Calculated properties

When gaseous TeMe(OSiMe3) (name: methyl(trimethylsiloxo)tellurium) is calculated with binary-encounter-Bethe (BEB) theory on Hartree-Fock orbitals with an ωB97M-V threshold (remark: this method missed its lab check), the maximum of the total ionization cross section σ$_{ion}$(E) for electron collisions is 20.8 Å².
When gaseous RuCl2(CO)2 (name: dicarbonyldichlororuthenium) is calculated with binary-encounter-Bethe (BEB) theory on G0W0 levels//ωB97X-D3(BJ) (remark: not checked against measurements), the maximum of the total ionization cross section σ$_{ion}$(E) for electron collisions is 17.9 Å² and the position of the maximum in the electron ionisation cross-section is 78 eV.
When gaseous Mg(OH)(OiPr) (name: hydroxo(isopropoxo)magnesium) is calculated with binary-encounter-Bethe (BEB) theory on Hartree-Fock orbitals with an ωB97M-V threshold (remark: this method missed its lab check), the maximum of the total ionization cross section σ$_{ion}$(E) for electron collisions is 14.3 Å².
We ran binary-encounter-Bethe (BEB) theory on G0W0 levels//ωB97X-D3(BJ) on gaseous TeCl(NH2) (name: amidochlorotellurium) (remark: this method missed its lab check) and found that its maximum of the total ionization cross section σ$_{ion}$(E) for electron collisions is 11.7 Å².
When gaseous GeH2Cl2 (name: dichlorogermane) is calculated with binary-encounter-Bethe (BEB) theory on G0W0 levels//ωB97X-D3(BJ) (remark: this method missed its lab check), the maximum of the total ionization cross section σ$_{ion}$(E) for electron collisions is 10.9 Å².
When gaseous SeS (name: selenium monosulfide) is calculated with binary-encounter-Bethe (BEB) theory on G0W0 levels//ωB97X-D3(BJ) (remark: this method missed its lab check), the maximum of the total ionization cross section σ$_{ion}$(E) for electron collisions is 8.17 Å².
We ran binary-encounter-Bethe (BEB) theory on Hartree-Fock orbitals with an ωB97M-V threshold on gaseous Ge(allyl)2 (name: bis(allyl)germanium) (remark: this method missed its lab check) and found that its maximum of the total ionization cross section σ$_{ion}$(E) for electron collisions is 18.7 Å².
When gaseous Si(OMe)3(dmae) (name: (2-dimethylaminoethoxy)trimethoxysilane) is calculated with binary-encounter-Bethe (BEB) theory on G0W0 levels//ωB97X-D3(BJ) (remark: this method missed its lab check), the maximum of the total ionization cross section σ$_{ion}$(E) for electron collisions is 33.1 Å².
We ran binary-encounter-Bethe (BEB) theory on G0W0 levels//ωB97X-D3(BJ) on gaseous GaCl(OH2) (name: aquachlorogallium) (remark: this method missed its lab check) and found that its maximum of the total ionization cross section σ$_{ion}$(E) for electron collisions is 9.59 Å².
We ran binary-encounter-Bethe (BEB) theory on G0W0 levels//ωB97X-D3(BJ) on gaseous MnO(OH) (name: hydroxooxomanganese) (remark: not checked against measurements; spin-contaminated) and found that its maximum of the total ionization cross section σ$_{ion}$(E) for electron collisions is 7.47 Å² and its position of the maximum in the electron ionisation cross-section is 98 eV.
We ran binary-encounter-Bethe (BEB) theory on Hartree-Fock orbitals with an ωB97M-V threshold on gaseous PBr (name: phosphorus monobromide) (remark: this method missed its lab check) and found that its maximum of the total ionization cross section σ$_{ion}$(E) for electron collisions is 7.82 Å².
When gaseous SiF2ClI (name: chlorodifluoroiodosilane) is calculated with binary-encounter-Bethe (BEB) theory on Hartree-Fock orbitals with an ωB97M-V threshold (remark: this method missed its lab check), the maximum of the total ionization cross section σ$_{ion}$(E) for electron collisions is 11.4 Å².
When gaseous InCl2(NH3) (name: amminedichloroindium) is calculated with binary-encounter-Bethe (BEB) theory on G0W0 levels//ωB97X-D3(BJ) (remark: this method missed its lab check), the maximum of the total ionization cross section σ$_{ion}$(E) for electron collisions is 14.9 Å².
When gaseous IrF5 (name: iridium pentafluoride) is calculated with binary-encounter-Bethe (BEB) theory on G0W0 levels//ωB97X-D3(BJ) (remark: not checked against measurements), the maximum of the total ionization cross section σ$_{ion}$(E) for electron collisions is 10.8 Å² and the position of the maximum in the electron ionisation cross-section is 114 eV.
When gaseous BMeBr (name: bromo(methyl)boron) is calculated with binary-encounter-Bethe (BEB) theory on G0W0 levels//ωB97X-D3(BJ) (remark: this method missed its lab check), the maximum of the total ionization cross section σ$_{ion}$(E) for electron collisions is 9.52 Å².
When gaseous RuO (name: ruthenium monoxide) is calculated with binary-encounter-Bethe (BEB) theory on G0W0 levels//ωB97X-D3(BJ) (remark: not checked against measurements), the maximum of the total ionization cross section σ$_{ion}$(E) for electron collisions is 8.33 Å² and the position of the maximum in the electron ionisation cross-section is 77 eV.
When gaseous As(SiH3) (name: (silyl)arsenic) is calculated with binary-encounter-Bethe (BEB) theory on G0W0 levels//ωB97X-D3(BJ) (remark: this method missed its lab check), the maximum of the total ionization cross section σ$_{ion}$(E) for electron collisions is 9.25 Å².
We ran binary-encounter-Bethe (BEB) theory on G0W0 levels//ωB97X-D3(BJ) on gaseous CHFClI (name: chlorofluoroiodomethane) (remark: this method missed its lab check) and found that its maximum of the total ionization cross section σ$_{ion}$(E) for electron collisions is 11.5 Å².
When gaseous SbCl5 (name: antimony pentachloride) is calculated with binary-encounter-Bethe (BEB) theory on Hartree-Fock orbitals with an ωB97M-V threshold (remark: this method missed its lab check), the maximum of the total ionization cross section σ$_{ion}$(E) for electron collisions is 18.1 Å².
When gaseous WO(NH2)2 (name: diamidooxotungsten) is calculated with binary-encounter-Bethe (BEB) theory on G0W0 levels//ωB97X-D3(BJ) (remark: not checked against measurements), the maximum of the total ionization cross section σ$_{ion}$(E) for electron collisions is 13.2 Å² and the position of the maximum in the electron ionisation cross-section is 74 eV.
When gaseous PF4 (name: phosphorus tetrafluoride) is calculated with binary-encounter-Bethe (BEB) theory on Hartree-Fock orbitals with an ωB97M-V threshold (remark: this method missed its lab check), the maximum of the total ionization cross section σ$_{ion}$(E) for electron collisions is 5.97 Å².
We ran binary-encounter-Bethe (BEB) theory on G0W0 levels//ωB97X-D3(BJ) on gaseous IrO(OH)2 (name: dihydroxooxoiridium) (remark: not checked against measurements) and found that its maximum of the total ionization cross section σ$_{ion}$(E) for electron collisions is 11.5 Å² and its position of the maximum in the electron ionisation cross-section is 88 eV.
When gaseous Mn(OH)(Me-amd) (name: (N,N'-dimethylacetamidinato)(hydroxo)manganese) is calculated with binary-encounter-Bethe (BEB) theory on G0W0 levels//ωB97X-D3(BJ) (remark: not checked against measurements), the maximum of the total ionization cross section σ$_{ion}$(E) for electron collisions is 21.7 Å² and the position of the maximum in the electron ionisation cross-section is 80 eV.
When gaseous GaCl(NMe2)2 (name: chlorobis(dimethylamido)gallium) is calculated with binary-encounter-Bethe (BEB) theory on Hartree-Fock orbitals with an ωB97M-V threshold (remark: this method missed its lab check), the maximum of the total ionization cross section σ$_{ion}$(E) for electron collisions is 20.8 Å².